DFT results

compound  space group  case  theory  remark  result
4-atom Ni cluster on the TiN(111) surface terminated with a monolayer of O substituting for the next N layer  -  unreacted with the surface  RPBE  the same calculation in r2SCAN+rVV10 missed its lab check; an idealized termination  energy of the heaped or upright form less the flat-lying form -0.85 eV
the gas-phase reaction WOCl4 + NH3 → WOCl3(NH2) + HCl  -  -  ωB97M-V//PBE0-D3(BJ)  not checked against measurements  reaction enthalpy ΔH<sub>r</sub> at T = 298 K 20.3 kJ/mol; ΔG<sub>rxn</sub> at 298 K and 1 bar 17 kJ/mol; ΔG<sub>rxn</sub> at 500 K and 1 bar 14 kJ/mol; ΔG<sub>rxn</sub> at 700 K and 1 bar 12 kJ/mol
β-Si<sub>3</sub>N<sub>4</sub>(0001) surface with 6.0 NH<sub>2</sub>/nm² and 6.0 NH/nm²  -  reaction N-H* + N-SiH2(NEt2)* → (N)2SiH2* + HNEt2 (later ligand exchange; following N-H* + SiH2(NEt2)2 → N-SiH2(NEt2)* + HNEt2; the grafted Si is bonded to one NH of the surface), surface supercell of 1.50 nm²  r2SCAN+rVV10  -  d_Si-N (new bond, final state) 1.76 Å; d_H-N (new bond, final state) 1.01 Å
AbA-CaC-AcA configuration of a MoS<sub>2</sub>-MoS<sub>2</sub>-WS<sub>2</sub> heterostack (bottom → top)  -  atomic planes listed from the bottom, A/B/C for anions, layers strained to share one in-plane unit cell  optB86b-vdW  not checked against measurements  valence band edge referenced to the upper vacuum level -5.499 eV; conduction band edge E<sub>c</sub> relative to the vacuum level on the upper side -4.375 eV
CH<sub>2</sub>C(C)CH<sub>2</sub>* dissociation into CH<sub>2</sub>CC* and CH<sub>2</sub>* on Ru(10-11)  -  -  rev-vdW-DF2  this method missed its lab check  forward activation barrier from the adsorbed reactant 0.74 eV
pristine Mo(110)  -  reaction MoCl5 → MoCl4* + Cl* at a full inhibitor layer of butanoic acid (bound by nPrCOOH → C4H7O* + O* + ½ H2; 3.9 per nm²), 1.54 nm² slab cell, gas phase at 10 Pa  transition-state theory on rev-vdW-DF2//r2SCAN+rVV10  not checked against measurements; from a constrained structure, not a true saddle; other bonds change too; the inhibitors move aside, over an unknown barrier; the top may be a constrained point on the way into the layer; with estimated vibrations  log10(k_−1/s⁻¹) for the reverse step at 400 °C 10.9
a-In–Ga–Zn–O with cation ratio In:Ga:Zn = 2:1:1  -  H atom (neighbours Ga at 1.60 Å (which has 3 O), In at 2.14 Å (5 O); nearest O at 2.54 and 2.58 Å) at interstitial H (charge -1; as H on metal; nearest metals Ga at 1.6 Å, In at 2.1 Å, Ga at 2.9 Å, Ga at 3.3 Å and Ga at 3.7 Å)  LAK on r2SCAN geometries  such values missed their lab check, which had only other elements; a learned potential made the glass; usually not the lowest form at this charge; includes a lasting rearrangement of the glass  C_Q(²H) 0.068 MHz; electric field gradient asymmetry parameter 0.29
a free-standing (111) film of 5 cation layers cut from monoclinic (P21/c) HfO2  -  with 6 H2O taken up on each face per 49 Å² cell  one-shot HSE06 on r2SCAN+rVV10 orbitals and geometries  the same calculation in r2SCAN+rVV10 missed its lab check  γ<sub>surf</sub> (mean of both faces, relative to the crystal and free H2O at 0 K) -0.4 J/m^2; E<sub>ads</sub> per H<sub>2</sub>O on the clean slab (negative if exothermic) -0.901 eV
gaseous GaMe2(OAc)  -  name: (acetato)dimethylgallium  ωB97X-D3(BJ)  -  zero-point energy 3.377 eV
gas-phase dissociative ionization e⁻ + Ag(Me-amd) → Ag⁺ + Me-amd + 2 e⁻  -  Me-amd: N,N'-dimethylacetamidinato  ωB97M-V//ωB97X-D3(BJ)  not checked against measurements  thermochemical onset at 0 K 9.28 eV
amorphous Ga-Zn mixed oxide with a molar Ga-to-Zn ratio of 1:1  -  Zn atom (bonded to 4 O at 1.87 to 2.02 Å), no defects, quench #1  LAK on r2SCAN geometries  such values missed their lab check; a learned potential made the glass  ⁶⁷Zn quadrupolar coupling constant C_Q -18.2 MHz
a-In–Ga–Zn–O with cation ratio In:Ga:Zn = 3:1:1  -  In atom (bonded to 5 O at 2.09 to 2.18 Å), no defects, quench #3  r2SCAN with semicore states  such values missed their lab check, which had only other elements; a learned potential made the glass  indium-115 quadrupolar coupling C_Q 154 MHz
dissociation of adsorbed AlH<sub>3</sub>F into adsorbed AlH<sub>3</sub> and F on W(110)  -  -  harmonic transition-state theory on optB88-vdW//rev-vdW-DF2  the same calculation in rev-vdW-DF2 missed its lab check on barriers  log10(k<sub>1</sub>/s⁻¹), forward step, T = 200 °C 1.7; log10(k<sub>1</sub>/s⁻¹), forward step, T = 300 °C 3.6; log10(k<sub>1</sub>/s⁻¹), forward step, T = 400 °C 5.0; log10 of the backward rate constant in site⁻¹ s⁻¹ at 300 °C and unit coverages 11.3
Ce-doped polar orthorhombic Hf<sub>0.5</sub>Zr<sub>0.5</sub>O<sub>2</sub> (Pca2₁) with Ce on 6.25% of cation sites  -  (001)-oriented film, ε = +2% (biaxial), one Hf<sub>15</sub>Zr<sub>15</sub>Ce<sub>2</sub>O<sub>64</sub> special quasirandom structure, monodomain, x1 along the long cell axis, x3 along P referenced to fluorite  r²SCAN  not checked against measurements  d<sub>33</sub>,eff of a clamped film along the film normal -6.31 pm/V
wurtzite AlN with Hf on 6.25% of the cation sites and compensating vacancies on 2.08% of the cation sites  -  (0001) film at +1% biaxial strain, one quasi-random Al44Hf3N48 cell  r²SCAN  not checked against measurements  low-frequency dielectric constant for E ⊥ c, clamped cell 8.42; static k value along c at fixed strain 10.27
bond-breaking step that turns adsorbed HfNCl<sub>2</sub> into adsorbed HfNCl plus chlorine adatom on Hf/N-terminated HfN(100)  -  -  harmonic transition-state theory on r2SCAN+rVV10//rev-vdW-DF2  the same calculation in rev-vdW-DF2 missed its lab check on barriers; the program warned about an electronic state  log10(k<sub>1</sub>/s⁻¹), forward step, T = 200 °C 2.8; log10(k<sub>1</sub>/s⁻¹), forward step, T = 300 °C 4.6; log10(k<sub>1</sub>/s⁻¹), forward step, T = 400 °C 5.9; log10 of the backward rate constant in site⁻¹ s⁻¹ at 300 °C and unit coverages 6.7
N_O in amorphous Ga-Zn oxide (Ga:Zn = 1:5)  -  oxygen position formerly bound to one gallium (1.82 Å) and three zinc atoms (1.96, 2.02, 2.38 Å)  HSE06 (relaxed in HSE06)  a learned potential made the glass; not checked against measurements, and a related check on crystals missed; the RPA puts such levels lower in energy; one site in one model  (+/-) CTL below the CBM 1.18 eV
amorphous Al<sub>2</sub>O<sub>3</sub> surface with an OH density of 7.2 nm⁻²  -  reaction [CH3O3S]* + MoO2Cl2 → Cl* + [CH3O3S]MoO2Cl at a full inhibitor layer of methanesulfonic acid (bound by MeSO3H + OH* → CH3SO3* + H2O; 3.6 per nm²), less one molecule per cell,, 1.11 nm² slab cell, gas phase at 10 Pa  transition-state theory on rev-vdW-DF2//r2SCAN+rVV10  not checked against measurements; one patch of a glass that a learned potential made; the slab has a lower form; with estimated vibrations  log10 k<sub>fwd</sub> (k<sub>fwd</sub> in s⁻¹, adsorbed reactant) at 400 °C 0.4
F-adsorbed Al(111) (θ = 10.9 F/nm², initially adsorbate-free surface)  -  removal of one surface atom as AlF(g), cell area 0.83 nm²  r2SCAN+rVV10  not checked against measurements; a rebuilt layer, which a real surface needn't reach; an upper bound  lowest-energy removal cost among the sites examined, any ligands taken off the surface 2.64 eV
aqueous [ZnCl<sub>4</sub>]²⁻ ion  -  tetrahedrally coordinated, S = 0 state  ωB97M-V/SMD//B3LYP-D4 with no outer waters  -  IAO charge on Zn 1.40 e; ⟨q<sub>IAO</sub>⟩ of the Cl ligands -0.85 e
AlCl adlayer on the Rh(211) surface  -  A = 1.07 nm²  RPBE//rev-vdW-DF2  not checked against measurements  ΔE<sub>ads</sub> per adsorbate (mean, 13.1 nm^-2, negative = exothermic) -2.39 eV
hexagonal LaRu<sub>3</sub>Si<sub>2</sub>  P6/mmm, #191  r2SCAN-optimized geometry  GGA-PBEsol  -  ballistic conductance per unit area across the (0001) plane 0.315 ×10¹⁵ S/m²; ballistic conductance per unit area across the (10-10) plane 0.190 ×10¹⁵ S/m²; ballistic conductance per unit area across the (11-20) plane 0.189 ×10¹⁵ S/m²; ballistic conductance per unit area across the (10-11) plane 0.297 ×10¹⁵ S/m²
cubic AlIr  Pm-3m, #221  Cu substituting for Al at the (110) antiphase boundary, displacement vector 1/2[1-11], after lateral displacement from the ideal structure  RPBE on r2SCAN geometries  not checked against measurements; the reference site may not be converged  E<sub>seg</sub> at the site nearest the fault plane, negative for binding 0.678 eV; minimum segregation energy among sites near the fault, negative if attractive 0.356 eV
Al3Lu  Pm-3m  interstitial Lu, having pushed one Al off its site  r2SCAN + dilute-defect thermodynamics  not checked against measurements  low-temperature effective formation energy at exact stoichiometry 3.99 eV
gaseous MoO2Cl(OMe)  -  name: chloro(methoxo)dioxomolybdenum  binary-encounter-Bethe (BEB) theory on Hartree-Fock orbitals with an ωB97M-V threshold  not checked against measurements; Hartree-Fock's electronic state may differ from DFT's  electron collisional ionisation rate coefficient in a Maxwellian plasma with kT_e = 2 eV 1.2e-16 m³/s; electron collisional ionisation rate coefficient in a Maxwellian plasma with kT_e = 3 eV 1.4e-15 m³/s; electron collisional ionisation rate coefficient in a Maxwellian plasma with kT_e = 5 eV 1.1e-14 m³/s; electron collisional ionisation rate coefficient in a Maxwellian plasma with kT_e = 10 eV 7.2e-14 m³/s
monoclinic ordered Hf<sub>0.5</sub>Zr<sub>0.5</sub>O<sub>2</sub>  P2<sub>1</sub>, #4  La<sub>Zr</sub>, chemically ordered alloy  HSE06  less sure for a partly filled d or f shell; a charge may not be stable; the host's gap may be too narrow; not checked against measurements  acceptor ionization energy (0/-) 0.74 eV; (0/-) CTL below the CBM 5.01 eV
dipolar dissociation (DD) channel e⁻ + SiFClBrI → I⁻ + [SiFClBr]⁺ + e⁻ (gas phase)  -  -  CCSD(T)//ωB97X-D3(BJ)  not checked against measurements  thermochemical onset at 0 K 8.18 eV
gaseous IrOF3  -  name: trifluorooxoiridium  CCSD(T)//ωB97X-D3(BJ)  not checked against measurements  adiabatic ionization energy 11.52 eV; EA_vert 3.25 eV
monoclinic (P21/c) Hf0.5Zr0.5O2 with Ti on 6.25% of the cation sites  -  clamped to the polar phase's (111) plane at +1% biaxial strain, in its own lowest orientation, one quasi-random Hf15Zr15Ti2O64 cell  GGA-PBEsol  not checked against measurements  mean static relative permittivity at constant strain 22.0; static permittivity normal to the film at fixed strain, with its long axis at about 55° to the film's normal, its twofold axis at about 55° to the film's normal and the normal within its obtuse angle 23.5; one third of the trace of the optical dielectric tensor 5.47; lowest principal low-frequency permittivity at constant strain, electronic plus ionic 18.1; intermediate principal component of the static permittivity tensor (clamped) 23.4; largest principal static relative permittivity ε^S 24.6
hexagonal NiPdSi  P-62m, #189  r2SCAN-optimized geometry  LAK + Boltzmann transport with a constant relaxation time  the same calculation in r2SCAN missed its lab check on Hall coefficients for a constant mean free path; the mean Hall coefficient's sign depends on the scattering that is assumed  ordinary Hall effect (OHE) coefficient in a weak a-axis magnetic field at 295 K (negative for electrons) 3.41 ×10⁻¹⁰ m³/C; normal Hall coefficient at 295 K in a weak magnetic field parallel to c (negative for n-type conduction) -10.3 ×10⁻¹⁰ m³/C; ordinary ⟨R<sub>H</sub>⟩ (295 K, B → 0, orientation average) -1.18 ×10⁻¹⁰ m³/C
the gas-phase dissociative ionization e⁻ + Ga(SiMe3)Cl2 → Ga(SiMe3)Cl⁺ (rearranged) + Cl + 2 e⁻  -  -  r2SCAN-D4//ωB97X-D3(BJ)  not checked against measurements  thermochemical onset at 0 K 9.96 eV
gas-phase reaction TaCl5(OH2) → TaCl5 + H2O  -  -  a collision-limit estimate on PBE0-D3(BJ)  not checked against measurements  log10(k∞,max/s⁻¹) at 200 °C 9.4; log10(k∞,max/s⁻¹) at 300 °C 10.6; log10(k∞,max/s⁻¹) at 400 °C 11.4